DFT results

r²SCAN gives Y2Pt2Sn in #127 a near-Fermi-level density of states (DOS, window half-width ≈ 0.4 eV) of 0.457 states/eV per atom.
HSE gives V_C[0] (site 1 of 4) in NbTi5C6 in #10 (24-atom cell) a near-Fermi-level density of states (DOS, window half-width ≈ 0.4 eV) of 0.213 states/eV per atom.
HSE gives N_i[0] in CsTe2O6 in #227 (36-atom cell) a near-Fermi-level density of states (DOS, window half-width ≈ 0.4 eV) of 0.065 states/eV per atom.
GGA-PBEsol gives Zn_Au (next to 6 Au and 6 Cu) in Au7Cu2 in #162 (1 in 21) a near-Fermi-level density of states (DOS, window half-width ≈ 0.4 eV) of 0.298 states/eV per atom.